Mg₂ZnP₂ (space group P3m1) by r²SCAN → ratio of bulk modulus to shear modulus 2.05, longitudinal wave speed cL 6.04 km/s, sound velocity vT (shear mode) 3.28 km/s, average sound velocity 3.66 km/s, Debye temp. 414 K, minimum lattice thermal conductivity 1.0 W/(m K)
CaLaPtAg (space group Amm2) by r²SCAN → bulk elastic modulus 61 GPa
WIr₃Ga₂ (space group P4/mmm) by r²SCAN → ε′(633 nm) -2.9, ε2 at 633 nm 23
ScRhGa4 (space group Cmcm) by r²SCAN → hyperbolic window width 0.00 eV, average imaginary part of the interband relative permittivity (800–2500 nm) 40
LaGaPoO₆ (space group P3̄1c) by HSE → calculated smallest valence-to-conduction band separation at the same k-point 3.57 eV, calculated band gap including spin-orbit coupling 3.47 eV, calculated minimum direct band gap with spin-orbit coupling 3.58 eV
Ba₅OS₄ (space group I4) by r2SCAN+rVV10 → electron effective mass 0.54 m₀
NbAu₈Al₂ (space group C2/m) by r²SCAN → formation enthalpy -0.14 eV per atom
Li₄RaB₂N₄ (space group C2/c) by r²SCAN → energy above the convex hull 0.0 meV per atom, energy of cohesion 4.60 eV per atom, ρ 4.22 g/cm3, heat of formation with spin-orbit effects included -1.022 eV per atom
NiPdUO₆ (space group P4₂nm) by r2SCAN+U → electric field gradient Vzz at Ni 0.63 ×10²¹ V/m², quadrupole asymmetry parameter for nickel 0.29, absolute value of the nuclear quadrupole coupling constant of nickel 2.47 MHz, highest nuclear quadrupole resonance frequency of nickel 1.25 MHz
BaIrGa₃ (space group Imma) by r²SCAN → R(450 nm) 54 %, R(550 nm) 50 %, R(633 nm) 50 %, R(650 nm) 50 %
RbLi6IrO6 (space group R-3m) by r2SCAN shifted to the HSE06 gap → n(E ⊥ c) at 589 nm 2.37, refractive index for 589 nm light polarised parallel to the c-axis 2.15
Ta₂MnFeIr₂Zn₂ (space group P4̄m2) by r²SCAN → magnitude of the Mn spin magnetic moment with spin-orbit coupling 3.61 Bohr magnetons, magnitude of the Fe spin magnetic moment with spin-orbit coupling 2.44 Bohr magnetons, spin contribution to the total magnetic moment with SOC 1.43 μB per formula unit
Ca₂Pd₅Zn₄ (space group Fmmm) by r²SCAN → hyperbolic window width 0.00 eV, average imaginary part of the interband relative permittivity (800–2500 nm) 33
Rh₅Pt₇ (space group C2/m) by r²SCAN → Pt–Pt nearest-neighbor distance 2.72 Å, Rh–Pt nearest-neighbor distance 2.73 Å
Ti₂AgAl (space group P4/mmm) by r²SCAN → mean atoms-in-molecules (AIM) basin volume for Ti 12.6 Å3, mean atoms-in-molecules (AIM) basin volume for Ag 24.2 Å3, mean atoms-in-molecules (AIM) basin volume for Al 16.9 Å3
BeFeGe₂O₆ (space group C2/c) by HSE → calculated bandgap energy 2.87 eV
K₃Na₃ScCl₈ (space group R3̄m) by r2SCAN+rVV10 → electron effective mass 14.00 m₀
HoYAc₂O₆ (space group P2₁/c) by r²SCAN (remark: 4f levels left out) → energy above the convex hull 0.0 meV per atom, ρ 8.40 g/cm3, heat of formation with spin-orbit effects included -3.751 eV per atom
V₂CrFe (space group P4/mmm) by r²SCAN → DOS at the Fermi level 0.55 per eV per atom
RbK₂Au₃P₂ (space group R3̄m) by r2SCAN+rVV10 → number of electrons in occupied 3p states per P atom 4.3, VBM-referenced center of mass of the occupied P 3p partial DOS -2.16 eV
KGaCl₄ (space group Pnna) by r2SCAN + SOC → band gap Eg including spin-orbit coupling (r2SCAN) 5.07 eV
Y₆Cu₈P₈O₃ (space group C222) by r²SCAN → Y–O nearest-neighbor distance 2.18 Å, P–P nearest-neighbor distance 2.27 Å, Cu–P nearest-neighbor distance 2.34 Å, Y–P nearest-neighbor distance 2.94 Å
La4AuGaN (space group Cmcm) by r²SCAN → abs. cross section per particle volume (small sphere in water, 400–700 nm) 22 μm²/μm³, abs. cross section per particle volume (small sphere in water, 700–1350 nm) 5.7 μm²/μm³
Ca₃ZnIn₁₂ (space group P4/mmm) by r²SCAN → worst-axis resistivity scaling figure of merit ρ0 × λ 22.0 ×10⁻¹⁶ Ω m²
Y₃SbO₇ (space group Cmcm) by r²SCAN → ratio of bulk modulus to shear modulus 1.78, longitudinal wave speed cL 7.21 km/s, sound velocity vT (shear mode) 4.09 km/s, average sound velocity 4.55 km/s, Debye temp. 573 K, minimum lattice thermal conductivity 1.5 W/(m K)
MnFe₂AlC (space group C2/m) by r²SCAN → single-crystal elastic constant C46 7.0 GPa
LaRhGe₂Si (space group I4mm) by r²SCAN → formation enthalpy -0.81 eV per atom
AlTa₂O₆ (space group P4₂/mnm) by HSE → calculated smallest valence-to-conduction band separation at the same k-point 1.54 eV
YbGaGe (space group P6₃/mmc) by r²SCAN → plasma frequency 2.45 eV, Fermi-surface rms average of vF 3.39 ×10⁵ m/s, ρ0 × λ 29.9 ×10⁻¹⁶ Ω m², ωp,min 2.18 eV, max. plasma freq. 2.57 eV, ρλ product along the best axis 28.3 ×10⁻¹⁶ Ω m²
C₁₀H₆N₂O₆Re₂ (space group P2₁/m) by r2SCAN+rVV10 → C–H nearest-neighbor distance 1.08 Å, C–O nearest-neighbor distance 1.15 Å, C–N nearest-neighbor distance 1.33 Å, Re–H nearest-neighbor distance 1.86 Å
Ce₂Ir₃Si₅ (space group Ibam) by r²SCAN → bulk elastic modulus 159 GPa
Y(HSeO₃)(SeO₃)·2H₂O (space group P2₁2₁2₁) by r2SCAN+rVV10 shifted to the HSE06 gap → RI (long-wavelength limit) 1.74, high-frequency dielectric constant 3.01, n at 589 nm 1.76, Δn(λ → ∞) 0.039, double refraction for 589 nm light 0.041, reciprocal dispersive power 45